Calculated properties

Crystal & Space group & Functional & Result \\
\hline
Na$_{2}$OsO$_{5}$ & Cc, #9 & r²SCAN shifted to the HSE06 gap & refractive index at 589 nm (along c) 2.09; refractive index at 589 nm (perpendicular to the bc plane) 2.33; refractive index at 589 nm (along b) 2.35 \\
SrCaCdAs$_{2}$ & Cmc2$_{1}$, #36 & r²SCAN+rVV10 shifted to the HSE06 gap & refractive index at 589 nm (along a) 3.68; refractive index at 589 nm (along b) 3.74; refractive index at 589 nm (along c) 3.46 \\
K2CuMnS4 & Fddd & r²SCAN shifted to the HSE06 gap & refractive index at 589 nm (along a) 1.85; refractive index at 589 nm (along b) 2.18; refractive index at 589 nm (along c) 2.21 \\
Cu2AuF8 & C2/m & r²SCAN+rVV10 shifted to the HSE06 gap & refractive index at 589 nm (at 30° from a) 1.69; refractive index at 589 nm (along b) 1.77; refractive index at 589 nm (at 12° from c) 2.17 \\
BeCdSi2P4 & I-4 & r²SCAN shifted to the HSE06 gap & refractive index at 589 nm (across c) 3.30; refractive index at 589 nm (along c) 3.35 \\
potassium lutetium double phosphate & P2$_{1}$/m, #11 & r²SCAN shifted to the HSE06 gap & refractive index at 589 nm (at 9° from a) 1.63; refractive index at 589 nm (along b) 1.63; refractive index at 589 nm (nearly perpendicular to the ab plane) 1.64 \\
AgH3C5O3S & P-1 & r²SCAN shifted to the HSE06 gap & refractive index at 589 nm (at 29° from a) 1.73; refractive index at 589 nm (at 41° from b) 2.01; refractive index at 589 nm (at 58° from b) 2.14 \\
SrLaScO$_{4}$ & Cmc2$_{1}$, #36 & r²SCAN shifted to the HSE06 gap & refractive index at 589 nm (along a) 1.98; refractive index at 589 nm (along b) 2.03; refractive index at 589 nm (along c) 2.02 \\
KHg$_{2}$FeCl$_{8}$ & P$\bar{1}$, #2 & r²SCAN+U+rVV10 shifted to the HSE06 gap & refractive index at 589 nm (at 22° from b) 1.95; refractive index at 589 nm (at 29° from a) 2.02; refractive index at 589 nm (at 29° from c) 2.12 \\
Sr$_{2}$ZnO$_{2}$Br$_{2}$ & I4/mmm, #139 & r²SCAN+rVV10 shifted to the HSE06 gap & refractive index at 589 nm (across c) 1.95; refractive index at 589 nm (along c) 1.98 \\
CsK$_{2}$CuS$_{2}$ & Pnnm, #58 & r²SCAN+rVV10 shifted to the HSE06 gap & refractive index at 589 nm (along a) 2.08; refractive index at 589 nm (along b) 1.96; refractive index at 589 nm (along c) 1.91 \\
Fr$_{2}$PdC$_{2}$ & P$\bar{3}$m1, #164 & r²SCAN shifted to the HSE06 gap & refractive index at 589 nm (across c) 2.23; refractive index at 589 nm (along c) 3.15 \\